{"formula": "GeSe(100) covered by tetragonal YSi2(103)", "xc": "r2SCAN+rVV10", "remark": "this method failed a lab check: work of separation", "work of interfacial separation [J/m^2]": 0.67}
{"formula": "TiGe2 on InAlP2(001)", "xc": "r2SCAN with HSE06 band edges", "remark": "this method failed a lab check: a barrier's change between two contacts on one III–V crystal; this method failed a lab check: a barrier's change between two nitrides or other such compounds on Si or Ge", "Schottky barrier Φn [eV]": 1.27, "Schottky barrier Φp [eV]": 0.97}
{"formula": "largely disordered Pb on amorphous Al2O3 with 2 O/nm² between them", "xc": "r2SCAN", "remark": "a learned potential made the glass", "work function of the separated electrode [eV]": 4.658, "work per unit area to separate the interface without relaxation [J/m^2]": 1.962}
{"formula": "AlInP2(100) [zincblende (110)] covered by InP(110)", "xc": "r2SCAN+rVV10", "work of interfacial separation [J/m^2]": 2.00, "shortest interatomic distance across the interface [angstrom]": 2.36, "interfacial dipole energy [eV]": -0.18}
{"formula": "(001)-oriented ZrSi contact on (111)-oriented silicon, with germanium substituted for silicon at the interface", "case": "1.95×10¹⁴/cm²", "xc": "r2SCAN", "remark": "an idealized interface; this method failed its lab check", "electron Schottky barrier height [eV]": 0.16, "Schottky barrier height for holes [eV]": 0.62}
{"formula": "LaPd3 on 6H-SiC(000-1)", "xc": "r2SCAN with HSE06 band edges", "remark": "this method failed its lab check", "Schottky barrier Φn [eV]": 2.07, "Schottky barrier Φp [eV]": 0.84}
{"formula": "a-Si0.9Sc0.1O1.95/Si insulator-semiconductor interface", "xc": "r2SCAN", "remark": "a learned potential made the glass; this method failed its lab check", "mass density of the insulator [g/cm^3]": 2.341, "ε∞ of the gate dielectric": 2.259}
{"formula": "CdTe(110) covered by Zr(10-10)", "xc": "r2SCAN+rVV10", "shortest interatomic distance across the interface [angstrom]": 2.76, "interfacial dipole energy [eV]": -0.37}